{"formula": "Y3Pd2Al", "sg": "P4/mmm", "xc": "SevenNet-0 (machine-learned potential)", "E_form [eV atom⁻¹]": -0.74}
{"formula": "YIn2AlN4", "sg": "I4/mmm", "xc": "DFT-r2SCAN", "average volume per atom [Å³ per atom]": 12.2}
{"formula": "Sc₂Co₉Ga", "sg": "P4/mmm", "xc": "DFT-r2SCAN", "remark": "doubtful: it includes the strain energy of another functional's geometry", "E_form [eV atom⁻¹]": -0.05}
{"formula": "HfNiGa₂", "sg": "Cmcm", "xc": "DFT-r2SCAN", "N(E) within ~0.2 eV of EF [states/eV per atom]": 0.422}
{"formula": "HfGeSi₂O₈", "sg": "I4̄m2", "xc": "LAK", "directional harmonic mean hole mass ⟨1/mh*⟩⁻¹ [m₀]": 1.950}
{"formula": "Ti₆Co₅Fe", "sg": "Immm", "xc": "MACE-MPA-0 (machine-learned potential)", "E_form [eV atom⁻¹]": -0.39}
{"formula": "CsKZn2Bi2", "sg": "P-3m1", "xc": "DFT-HSE06", "E_form [eV atom⁻¹]": -0.35}
{"formula": "TiCu5", "sg": "F-43m", "case": "+1% uniaxial strain along [110]", "xc": "PET-OMAD-S (machine-learned potential)", "energy relative to the unstrained structure [meV per atom]": 0.759, "applied uniaxial stress (σ > 0 for tension) [GPa]": 1.922}
{"formula": "La₂Sn₂O₇ (lanthanum stannate)", "sg": "Fd3̄m", "case": "-2% [001] uniaxial strain", "xc": "revTPSS", "directional harmonic mean hole mass ⟨1/mh*⟩⁻¹ [m₀]": 0.985, "energy relative to the unstrained structure [meV per atom]": 3.623, "applied uniaxial stress (σ > 0 for tension) [GPa]": -3.861}
{"formula": "HfCo₂Ni₂Al₃", "sg": "P4̄m2", "xc": "MACE-MPA-0 (machine-learned potential)", "second-order elastic constant C44 [GPa]": 95.45, "Poisson's ratio (Voigt–Reuss–Hill average)": 0.333, "polycrystalline longitudinal sound velocity [km s⁻¹]": 5.694, "polycrystalline shear wave velocity [km s⁻¹]": 2.852, "Debye characteristic temperature from elastic data [K]": 406.4}
{"formula": "NaLi2YP2", "sg": "P-3m1", "case": "on the lattice of NaLi2AcP2", "xc": "DFT-PBEsol", "second-order elastic constant C33 [GPa]": 7.21, "second-order elastic constant C44 [GPa]": 33.99, "Poisson's ratio (Voigt–Reuss–Hill average)": -0.064, "polycrystalline longitudinal sound velocity [km s⁻¹]": 4.170, "polycrystalline shear wave velocity [km s⁻¹]": 3.036, "Debye characteristic temperature from elastic data [K]": 360.9}
{"formula": "Nb₂Ru₇Co", "sg": "P3m1", "xc": "PET-OMat-S (machine-learned potential)", "bulk modulus B0 [GPa]": 240}